With r2SCAN+rVV10, we obtain for HfCl4 adsorbed on a full inhibitor layer of butylphosphonic acid (bound by BuPO3H2 + OH* → PC4H10O3* + H2O; 5.4 per nm²) on a-Al2O3 (7.2 OH/nm²) (1.11 nm² cell) (remark: one patch of a glass that a learned potential made; the reference layer relaxed to a lower form; the slab has a lower form) a closest Cl···H contact, Cl of the molecule to H of an inhibitor of 2.99 Å, an elevation of the precursor's Hf above the highest non-hydrogen atom of the undisturbed layer of 0.5 Å and a Q_Bader(adsorbate) of 0.01 e. With r2SCAN+rVV10, we obtain for MoCl5 adsorbed on a full inhibitor layer of (tert-butyl)(dimethylamino)dimethylsilane (bound by SiMe2(tBu)(NMe2) + H* → SiC6H15* + C2H7N; 2.1 per nm²) on a-SiO2 (4.1 OH/nm²) (1.45 nm² cell) (remark: one patch of a glass that a learned potential made; the slab has a lower form) a closest Cl···H contact, Cl of the molecule to H of an inhibitor of 2.81 Å, an elevation of the precursor's Mo above the highest non-hydrogen atom of the undisturbed layer of 0.0 Å and a Q_Bader(adsorbate) of -0.04 e. With r2SCAN+rVV10, we obtain for HfCl4 adsorbed on a full inhibitor layer of bis(dimethylamino)dimethylsilane (bound by SiMe2(NMe2)2 + 2 H* → SiC4H13N* + C2H7N; 2.0 per nm²), less one molecule per cell, on a-WO3 surface (4.1 OH nm⁻²) representing the native oxide of tungsten (1.46 nm² cell) (remark: one patch of a glass that a learned potential made) a closest Cl···H contact, Cl of the molecule to H of an inhibitor of 2.42 Å, a closest approach of the molecule's Hf to any surface O atom of 2.07 Å, an elevation of the precursor's Hf above the highest non-hydrogen atom of the undisturbed layer of -1.2 Å and a Q_Bader(adsorbate) of -0.17 e. With r2SCAN+rVV10, we obtain for Si2Cl6 adsorbed on a full inhibitor layer of butanethiol (bound by BuSH → C4H9* + S* + ½ H2; 2.7 per nm²) on clean W(110) surface (1.48 nm² cell) a closest Cl···H contact, Cl of the molecule to H of an inhibitor of 2.75 Å, an elevation of the precursor's Si above the highest non-hydrogen atom of the undisturbed layer of 1.7 Å and a Q_Bader(adsorbate) of -0.02 e. With r2SCAN+rVV10, we obtain for MoCl5 adsorbed on a full inhibitor layer of bis(dimethylamino)dimethylsilane (bound by SiMe2(NMe2)2 + H* → SiC4H12N* + C2H7N; 1.9 per nm²) on non-crystalline RuO2 skin on Ru(0001) carrying 3.8 OH groups per nm² (native oxide of ruthenium, modelled) (1.57 nm² cell) (remark: one patch of a glass that a learned potential made; the adsorbed precursor is ionized, so this holds only at about one per cell) a closest Cl···H contact, Cl of the molecule to H of an inhibitor of 2.62 Å, an elevation of the precursor's Mo above the highest non-hydrogen atom of the undisturbed layer of 1.8 Å and a Q_Bader(adsorbate) of -0.48 e. Calculations on MoCl5 adsorbed on a full inhibitor layer of butylamine (bound by BuNH2 → C4H10N* + ½ H2; 5.9 per nm²), less one molecule per cell, on clean Mo(110) surface (1.54 nm² cell) with r2SCAN+rVV10 (remark: it binds more strongly between the inhibitors; the adsorbed precursor is ionized, so this holds only at about one per cell) yield a closest Cl···H contact, Cl of the molecule to H of an inhibitor of 2.66 Å, an elevation of the precursor's Mo above the highest non-hydrogen atom of the undisturbed layer of 1.6 Å and a Q_Bader(adsorbate) of -0.79 e.